Calculated properties

According to r2SCAN, a nearest-neighbor C_O–C_O pair in monoclinic Ga2O3 (charge -2, on the O site with 3 Ga at 1.84 to 1.94 Å) (remark: such values missed their lab check, which had only other elements) has an initial-state Ga 2p binding-energy shift from the perfect crystal (mean over 4 atoms 2.3 Å from the defect's centre) of -1.25 eV and an initial-state Ga 2p binding-energy shift from the perfect crystal (mean over 2 atoms 2.4 Å from the defect's centre) of -0.92 eV.
According to r2SCAN, the point defect Pt_i in wurtzite GaN in #186 (charge 0) (remark: such values missed their lab check, which had only other elements) has an initial-state Ga 2p binding-energy shift from the perfect crystal (one atom 4.8 Å from the defect's centre) of 0.24 eV.
At the r2SCAN level, a nearest-neighbor Va_Ga–N_As pair in zinc blende GaAs in #216 (charge -3) (remark: such values missed their lab check, which had only other elements; one k-point can split like atoms by about 0.3 eV) shows an initial-state Ga 2p binding-energy shift from the perfect crystal (mean over 3 atoms 2.6 Å from the defect's centre) of -0.72 eV and an initial-state Ga 2p binding-energy shift from the perfect crystal (mean over 6 atoms 4.2 Å from the defect's centre) of -0.82 eV.
At the r2SCAN level, a nearest-neighbor N_O–Al_Zn pair in ZnGaInO4 in #10 (Ga and Zn ordered in rows, charge 0, on the O site with 2 Ga at 1.89 to 1.90 Å and 2 Zn at 1.99 to 2.34 Å) (remark: such values missed their lab check, which had only other elements) shows an initial-state Ga 2p binding-energy shift from the perfect crystal (mean over 2 atoms 2.4 Å from the defect's centre) of -0.16 eV, an initial-state Zn 2p binding-energy shift from the perfect crystal (one atom 2.4 Å from the defect's centre) of -0.04 eV and an initial-state Zn 2p binding-energy shift from the perfect crystal (one atom 4.1 Å from the defect's centre) of 0.13 eV.